Simulation summary

Crystal	Symmetry	Case	Theory	Remark	Result
gaseous Fe(CO)(NO)2	-	name: carbonyldinitrosyliron	binary-encounter-Bethe (BEB) theory on Hartree-Fock orbitals with an ωB97M-V threshold	not checked against measurements; its ionization threshold is unsure; Hartree-Fock's electronic state may differ from DFT's; spin-contaminated	total electron-impact ionization cross section at 10 eV 0.117 Å²; total electron-impact ionization cross section at 12 eV 0.401 Å²; total electron-impact ionization cross section at 15 eV 1.01 Å²; total electron-impact ionization cross section at 20 eV 2.32 Å²; total electron-impact ionization cross section at 30 eV 5.37 Å²; total electron-impact ionization cross section at 50 eV 8.66 Å²
amorphous ternary oxide containing indium and gallium in a mole ratio of 3 to 1	-	O atom (bonded to 2 In and 2 Ga; 2.89 Å from the defect) at an O vacancy (charge +2; the missing O was bonded to 3 In; nearest metals In at 2.3 Å, In at 2.4 Å, In at 2.5 Å, In at 2.8 Å and Ga at 3.7 Å)	LAK on r2SCAN geometries	such values missed their lab check; a learned potential made the glass	quadrupole coupling C_Q of ¹⁷O 2.96 MHz
gaseous TaPhF4⁺	-	doublet, cation of: tetrafluoro(phenyl)tantalum	ωB97X-D3(BJ)	-	Ta-C distance (center to ligand) 2.218 Å; shortest Ta-F distance (center to ligand) 1.834 Å; longest Ta-F distance (center to ligand) 1.873 Å; smallest C-Ta-F angle 82 degrees; largest C-Ta-F angle 119 degrees; smallest F-Ta-F angle 94 degrees
amorphous ternary oxide containing indium and zinc in a mole ratio of 1 to 1	-	Zn atom (bonded to 4 O at 1.89 to 2.04 Å) (the lower in coupling of 2 such), melt-quench model no. 1, without defects	r2SCAN with semicore states	such values missed their lab check; a learned potential made the glass	quadrupole coupling C_Q of ⁶⁷Zn -23.9 MHz
free-standing (001)-cut slab of Pbca TiO2 (brookite) containing 6 layers of metal atoms	-	O exchanged for NH on both surfaces at 2 per 50 Å² each, indexed to lattice parameters 9.2, 5.4 and 5.1 Å	r2SCAN+rVV10	not checked against measurements	mean bond length of O bound to 3 cations (at the surface) 1.98 Å; mean Bader charge of O bound to 3 cations (at the surface) -1.17 e
model SiOCH: methylated a-SiO2, 2.8 Si-CH3 nm⁻², 1.4 OH nm⁻²	-	reaction O-H* + Ru(EtCp)2 → O-Ru(EtCp)* + EtCpH (Ru(EtCp)2 = bis(ethylcyclopentadienyl)ruthenium) at a full inhibitor layer of HCOOH (bound by HCOOH + OH* → CHO2* + H2O; 1.4 per nm²), less one molecule per cell,, 1.45 nm² surface unit cell, gas-phase pressure of 10 Pa	transition-state theory on ωB97M-V//r2SCAN+rVV10	not checked against measurements; one patch of a glass that a learned potential made; the slab may have a lower form; with estimated vibrations	log10 of the net rate per site in s⁻¹, ignoring competing reactions (150 °C) -25.8; log10 of the net rate per site in s⁻¹, ignoring competing reactions (250 °C) -20.9; log10 of the net rate per site in s⁻¹, ignoring competing reactions (350 °C) -17.6
dissociation of an adsorbed C6 chain into CCCCC* and C* on the Ir(211) surface	-	chain-C6: a chain of bare carbon atoms	harmonic transition-state theory on rev-vdW-DF2	this method missed its lab check on barriers; a much lower path may exist	log10 of the forward rate constant in s⁻¹ (200 °C) 0.8; log10 of the forward rate constant in s⁻¹ (300 °C) 3.2; log10 of the forward rate constant in s⁻¹ (400 °C) 4.8; log10 of the backward rate constant in s⁻¹ (300 °C, per site at unit coverages) -0.8
rhodium monosilicide	P2_13	Rh_Si	LAK + defect scattering theory	not checked against measurements; only the initial slope, as a whole at.% may add far less	residual resistivity in the dilute limit 581 μΩ cm per at.%
gaseous GeHEt2	-	name: diethylhydridogermanium	ωB97X-D3(BJ)	-	Ge-H distance (center to ligand) 1.556 Å; Ge-C distance (center to ligand) 1.969 Å; C-Ge-C angle 110 degrees; smallest C-Ge-H angle 109 degrees; largest C-Ge-H angle 110 degrees
gas-phase reaction Ta(NEt)Br3 → Ta(NEt)Br2 + Br	-	-	ωB97M(2)//PBE0-D3(BJ)	-	bond dissociation enthalpy at 298 K 412.8 kJ/mol
gas-phase dissociative ionization e⁻ + Hf(NMe2)(OH) → Hf(NMe2) + OH⁺ + 2 e⁻	-	-	B2GP-PLYP-D3(BJ)//ωB97X-D3(BJ)	not checked against measurements	thermochemical threshold energy at 0 K 18.61 eV
iridium monosilicide	Pnma	one O atom captured by the Ir monovacancy, O adjacent to 2 Si and 1 Ir, including the cost of creating the Ir vacancy, relative to gas-phase O2 and pure iridium	DFT-r2SCAN	not checked against measurements	solution energy (without zero-point energy) -0.42 eV; solution energy (with zero-point energy) -0.38 eV
clean (111) surface of copper	-	Cl atom (in Cl5Si2; bonded to Si; Cl-Si 2.12 Å; one of 3 alike) of reacted Si2Cl6 (split into Cl5Si2 (on Cu) and Cl (on Cu)), adsorbed at a surface density of 1.14 × 10¹⁴ per cm²	r2SCAN on r2SCAN+rVV10 geometries	other products may be lower	Bader charge of Cl (ground state) -0.73 e; Bader charge of Cl (with the core hole, counting its charge) -0.07 e; adsorbate's gain of Bader electrons with the core hole (which overstates the charge transfer) 0.64; range of the initial-state Cl 2p3/2 shifts over the like atoms (highest less lowest) 0.20 eV
amorphous HfO2 with 6.7 OH per nm²	-	reaction HfCl4 → HfCl3* + Cl* at a full inhibitor layer of HCOOH (bound by HCOOH + OH* → CHO2* + H2O; 6.7 per nm²), less one molecule per cell,, 1.19 nm² cell, gas at 10 Pa	transition-state theory on HSE06-D3(BJ)//r2SCAN+rVV10	not checked against measurements; from a constrained structure, not a true saddle; one patch of a glass that a learned potential made; other bonds change too; the product can fall back, so it assumes a further step that takes 1 s; with estimated vibrations	log10 of the net rate per site in s⁻¹, ignoring competing reactions (150 °C) 1.4; log10 of the net rate per site in s⁻¹, ignoring competing reactions (250 °C) 2.5; log10 of the net rate per site in s⁻¹, ignoring competing reactions (350 °C) 0.6
gas-phase bond fission of TeI2 yielding TeI + I	-	-	PBE0-D3(BJ)//ωB97X-D3(BJ)	not checked against measurements	bond dissociation energy at 0 K 1.58 eV
elementary step SiH2OC(CH3)(CHC(CH3)(O))* → acac* + SiH2* over the Co/Si-terminated CoSi(100) slab	-	acac: acetylacetonate	rev-vdW-DF2	this method missed its lab check; further bonds break past the saddle	activation barrier from the adsorbed reactant 1.16 eV
hydroxylated α-Al2O3(0001), with 15.3 bridging OH per nm²	-	reaction O-H* + Si(nPr)Cl3 → O-Si(nPr)Cl2* + HCl (first ligand exchange), 1.37 nm² cell	r2SCAN+rVV10	not checked against measurements	adsorption energy before reaction (negative if bound) -0.69 eV; reaction energy (from the separated reactants to the separated products) -0.23 eV; reaction energy (from the separated reactants to the separated products, at the best site found) -0.46 eV; reaction energy (from the separated reactants to the adsorbed products, before desorption) -0.73 eV; desorption energy of the gaseous product 0.49 eV
decomposition of adsorbed SiIN(C(CH3)(NCH(CH3)2))(CH(CH3)2) to adsorbed N,N'-diisopropylacetamidinate and adsorbed SiI on the Ni termination of δ-Ni2Si(100) (indexed with b < a < c)	-	iPr-amd: N,N'-diisopropylacetamidinate	harmonic transition-state theory on optB88-vdW//rev-vdW-DF2	the same calculation in rev-vdW-DF2 missed its lab check on barriers; the surface itself rearranges; the barrier may be too low, as DFT didn't follow the whole path	log10 of the forward rate constant in s⁻¹ (200 °C) 3.7; log10 of the forward rate constant in s⁻¹ (300 °C) 5.2; log10 of the forward rate constant in s⁻¹ (400 °C) 6.2
GaN with 33.3% cation-site Sc doping in the layered-hexagonal (h-BN-type) phase, layers held planar	-	epitaxially strained to the (0001) plane of the wurtzite phase at +1% biaxial strain, single Ga32Sc16N48 SQS	r2SCAN+rVV10	not checked against measurements	lattice constant a 3.332 Å; lattice constant c 4.755 Å
2H-tungsten(IV) selenide	-	Li_W	G₀W₀@r2SCAN + r2SCAN+rVV10 relaxation energies	a lower state may be missing; not converged with the cell's size; not checked against measurements	transition level above valence band (-1/-2) 0.97 eV
aqueous Si(OH)2-O in the ring Si(OH)2O(SiH2O)3	-	reactant, before attack at the bond written as a dash	B3LYP-D4/C-PCM	-	Si-O distance (bond to the leaving group) 1.622 Å
wurtzite ZnO with 16.7% Li and 16.7% B on the cation sublattice	-	fully relaxed Zn32Li8B8O48 supercell, one special quasi-random structure	DFT-r2SCAN	not checked against measurements	electromechanical coupling kt² 10.2 %
Zr5Ge3	P6_3/mcm	cell and coordinates from the r²SCAN meta-GGA	r2SCAN+SOC + Boltzmann transport with a constant mean free path	not checked against measurements	transverse orbital magnetoresistance Δρ/ρ (averaged over three axes, with field times mean free path at 100 T nm) 1.9 %; transverse orbital magnetoresistance Δρ/ρ (averaged over three axes, with field times mean free path at 1000 T nm) 44 %; longitudinal orbital magnetoresistance Δρ/ρ (averaged over three axes, with field times mean free path at 100 T nm) 0.66 %; longitudinal orbital magnetoresistance Δρ/ρ (averaged over three axes, with field times mean free path at 1000 T nm) 12 %
one Zr adatom on free-standing 1L 1H-MoS2 with one substitutional Nb (Nb_Mo)	-	at the highest point of the minimum-energy path through the sheet	r2SCAN+rVV10	-	distance from the sheet's mid-plane 0.58 Å; Bader charge of Zr 1.68 e; Hirshfeld moment of Zr 0.21 μB; net spin moment 1 μB; shortest Zr-S distance 2.31 Å; shortest Zr-Mo distance 2.50 Å